| formula | space group | case | expt. | theory | remark | result |
|---|---|---|---|---|---|---|
| URu2Si2 | I4/mmm | no spin | - | r2SCAN | - | enthalpy of formation -0.7 eV/atom |
| Cs2RbBiF6 | R3 | - | - | r2SCAN | - | crystal density 4.58 g/cc; crystal binding energy relative to isolated atoms 3.79 eV/atom |
| BeAl2TiO6 | P-1 | - | - | r2SCAN | - | volume 9 A^3/atom |
| SrTh2I6 | P-3m1 | - | - | r2SCAN+rVV10 | - | crystal density 6.22 g/cc; signed distance to the hull of all other phases (positive above) 64 meV per atom; crystal binding energy relative to isolated atoms 3.96 eV/atom |
| NdMo2SiN | Cmcm | - | - | PBE | - | G-modulus 76 GPa; Young's modulus 198 GPa |
| BiRuBr | P63/m | - | - | PBE | - | net spin moment 0.1 μB per atom |
| GdAuSi | P63/mmc | - | - | r2SCAN | - | largest local moment 7.12 μB; saturation magnetisation μ_0M_s 1.33 T; magnitude of the spin polarization at the Fermi level 47 %; energy change from FM to the most stable non-FM ordering 13 meV per magnetic atom |
| Lu3YTeSe5 | P1 | - | - | optB86b-vdW | - | volume 28 A^3/atom |
| CsCo2O4 | I-4 | double counting: fixed, kelvin: 600 | - | PBEsol+DMFT at 600 K with a fixed double counting, paramagnetic | - | mass renormalisation factor within DMFT 2.9; coefficient of the T-linear electronic heat capacity per formula unit in DMFT 70.3 mJ/(mol K²); largest dynamically screened local magnetic moment along a single axis in the paramagnetic phase (DMFT) 1.8 μB; largest DMFT instantaneous local moment m_inst along the spin quantisation axis 2.32 μB |
| NaV2F6 | P4/nbm | - | - | r2SCAN+U | - | crystal density 3.31 g/cc; signed distance to the hull of all other phases (positive above) 27 meV per atom; density of states at the Fermi level 0.15 per eV per atom |
| CuInSnSe4 | I-4 | - | - | r2SCAN+rVV10 | - | enthalpy of formation -0.5 eV/atom |
| TlMn3AlO8 | R-3m | - | - | r2SCAN+rVV10 | the magnetic order is undecided | largest local moment 2.55 μB; saturation magnetisation μ_0M_s 0.57 T; energy change from FM to the most stable non-FM ordering 0.0 meV per magnetic atom |
| Cs2CrCl4F2 | C2/m | - | - | r2SCAN+U+rVV10 | - | enthalpy of formation -2.1 eV/atom |
| CsCuBr2 | C2/c | - | - | an optimally tuned hybrid (PBE-based, with a spin-orbit correction) | - | offset of the lowest direct gap above the band gap, calculated with the optimally tuned hybrid 0.00 eV |
| sodium sulfhydrate | P21/m | - | NaHS (R-3m): formation enthalpy -237.23 kJ/mol (298 K) | r2SCAN+rVV10 | - | enthalpy of formation -0.8 eV/atom |
| Ag2CoTe2 | Ibam | - | - | r2SCAN | - | volume 22 A^3/atom |
| tin(II) oxide | Pca21 | - | - | r2SCAN+rVV10 | - | net spin moment 0.0 μB per atom |
| PrHg4Zn2 | I4/mmm | - | - | r2SCAN | 4f moments left out | net spin moment 0.0 μB per atom |
| Y2TaReN6 | Pc | - | - | HSE06 | - | calculated bandgap energy 1.7 eV |
| CuScO3 | R3c | - | - | r2SCAN | - | enthalpy of formation -2.2 eV/atom |
| cubic barium yttrium tantalate | - | - | - | r2SCAN | - | volume 15 A^3/atom |
| LuIr2Ga | Cmcm | - | - | r2SCAN | - | calculated bandgap energy 0.0 eV |
| Sm7Hg6Si2 | P2/m | - | - | r2SCAN | 4f levels left out | calculated bandgap energy 0.0 eV |
| CsZnAlSe3 | C2221 | - | - | r2SCAN | - | crystal density 4.12 g/cc; crystal binding energy relative to isolated atoms 3.36 eV/atom |